At the r²SCAN+rVV10 level, the lithium aluminum bromide LiAl$_{2}$Br$_{8}$ (C2/m) shows a volume per atom of 30 Å³/atom. According to DFT-r2SCAN, intermetallic Pd$_{4}$Ag$_{3}$Zn (I4/mmm) has an average Bader volume per Pd atom of 16.6 Å^3, an average Bader volume per Ag atom of 15.5 Å^3 and an average Bader volume per Zn atom of 11.8 Å^3. At the DFT-r2SCAN level, TmFe6Ge6 (Immm) shows an electronic DOS at the Fermi energy of 0.36 per eV per atom. At the DFT-r2SCAN level, Zr3NiPtAuZn3 (P-6) (remark: metallic, and in good metals electrons carry most of the heat) shows a B/G ratio of 2.55, a speed of longitudinal sound waves of 4.73 km s⁻¹, a transverse wave speed c$_{T}$ of 2.40 km s⁻¹, a mean acoustic wave velocity of 2.69 km s⁻¹, a Debye characteristic temperature of 312 K and an amorphous limit of the lattice thermal conductivity of 0.80 W/m-K. According to DFT-r2SCAN, the lanthanum iridium germanide LaIr$_{4}$Ge$_{2}$ (P4$_{2}$/mnm) has a mean Bader effective charge Q$_{B}$ of La of 1.61 e, a mean Bader effective charge Q$_{B}$ of Ir of -0.54 e and a mean Bader effective charge Q$_{B}$ of Ge of 0.26 e. According to DFT-r2SCAN, Ag6ZnF12 (R-3) has a n(Ag 4d) per atom summed over filled states of 9.5, a centre of gravity of the occupied Ag 4d states with respect to the Fermi energy of -2.28 eV, a n(Zn 3d) per atom summed over filled states of 9.9, a centre of gravity of the occupied Zn 3d states with respect to the Fermi energy of -4.06 eV, a n(F 2p) per atom summed over filled states of 5.7 and a centre of gravity of the occupied F 2p states with respect to the Fermi energy of -4.01 eV. According to DFT-r2SCAN, Ti2AgN (Pmmn) has an electronic DOS at the Fermi energy of 0.31 per eV per atom. At the DFT-HSE06 level, HgRb$_{4}$P$_{2}$S$_{8}$ (P$\bar{1}$) shows a calculated energy band gap of 3.2 eV. According to DFT-r2SCAN, intermetallic Ni$_{5}$Pd (Cmmm) has a stiffness matrix element C$_{11}$ of 291 GPa, a stiffness matrix element C$_{12}$ of 169 GPa, a stiffness matrix element C$_{13}$ of 171 GPa, a stiffness matrix element C$_{22}$ of 286 GPa, a stiffness matrix element C$_{23}$ of 167 GPa and a stiffness matrix element C$_{33}$ of 290 GPa. According to r²SCAN+rVV10, the tantalum sulfide TaS$_{2}$ (P6$_{3}$/mmc) has an abs. cross section per particle volume (small sphere in water, 400–700 nm) of 5.2 μm²/μm³ and an abs. cross section per particle volume (small sphere in water, 700–1350 nm) of 2.6 μm²/μm³. According to r²SCAN+rVV10 shifted to the HSE06 gap, C3H9ClOPdS (P21/c) has a photon energy hν at the 1 per micron onset of direct absorption of 4.19 eV, a calculated onset–gap separation (E$_{onset}$ − E$_{gap}$) of 0.04 eV, a photon energy hν at the 10 per micron onset of direct absorption of 4.25 eV, a direct contribution to the absorption coefficient at 589 nm of 0.00 per μm and a limiting efficiency of a 0.5-micrometre-thick solar cell based on the direct absorption spectrum of 0.0 %. At the DFT-r2SCAN level, Hf2MoSb (P4/mmm) shows a m(Hf) of 0.07 μ_B.